carbon dangling bond back-bonded to three silicon atoms near the interface of SiO2 on the polar basal faces of 4H-SiC (model #4), in the 4H-SiC, 0.9 Å away from interface 2 with SiO2, C face (000-1) | HISS (remark: one site in one model; one charge is only metastable; the same calculation in HSE06 failed its lab check) | Et − Ev (+1/0), 4H-SiC: -0.31 eV